Computed values

GFN1-xTB (tight binding) predicts that PdCo3Si4 (R3) has a bulk modulus of 163 GPa. PBE+D3(BJ) predicts that Al4Se3S (P3m1) (remark: without LO-TO splitting) has a highest zone-center phonon frequency of 472 cm-1. DFT (PBE) gives Bi2RuFeO6 (R3) ((0001)-plane biaxial strain: -1.5%) a density of states within about 0.2 eV of the Fermi level of 0.711 states/eV per atom, a largest spin moment on one atom of 3.677 μB, an energy relative to the unstrained cell of 3.977 meV/atom and a mean in-plane stress, positive in tension of -3.253 GPa. DFT (PBEsol) gives Cd3BeS3Se (R3m) a lowest optical phonon at the zone centre (negative if imaginary) of 50.23 cm⁻¹, a mean electronic relative permittivity of 6.526 and a long-wavelength refractive index (mean over directions) of 2.554. PBE+U predicts that RbMnF5 (Pmc21) has a formation energy of -2.8 eV/atom. DFT (PBE) predicts that a sheet of HfTiS2Se2 has a calculated band gap of 0.0 eV. MACE-MPA-0 (machine-learned potential) predicts that RuFe (Cm) ((001)-plane biaxial strain: -0.5%) has a volume of 13 Å³/atom. DFT (PBEsol) gives Ta2Nb5P7 (C2/m) a mean distance from the P site to its 6 nearest neighbours of 2.560 Å. DFT (PBE) predicts that WMoN2 (Cm) has a density of states within about 0.4 eV of the Fermi level of 0.394 states/eV per atom. DFT (PBEsol) predicts that SnSi3O8 (P3) ((0001)-plane biaxial strain: -1.5%) has a hole mass (harmonic mean over directions) of 2.371 m_e, an energy relative to the unstrained cell of 1.874 meV/atom and a mean in-plane stress, positive in tension of -0.838 GPa. DFT (PBEsol) gives Al2NP (P-4m2) a density of states within about 0.2 eV of the Fermi level of 0.103 states/eV per atom. DFT (PBE) predicts that Li2MnCoAs2 (P-4m2) (+2.4% biaxial strain in the (001) plane) (remark: doubtful) has a calculated band gap of 0.0 eV. DFT (PBEsol) gives Na3BaLuSe4 (P-43m) ([001] axis strained by +1.5%, remaining dimensions unchanged) a mean distance to the nearest neighbour of 2.829 Å, a shortest distance from Se to its first shell of neighbours of 2.699 Å and a longest distance from Se to its first shell of neighbours of 3.082 Å. MACE-MPA-0 (machine-learned potential) predicts that CuGaO2 (R3m) has a lowest optical phonon at the zone centre (negative if imaginary) of 84.40 cm⁻¹. r2SCAN meta-GGA predicts that NiCu (P-6m2) has a mean Fermi velocity of 3.770 10⁵ m/s. DFT (PBE) predicts that Cs2Mg2SbBi (P4mm) (remark: doubtful) has a mean electronic relative permittivity of 8.929.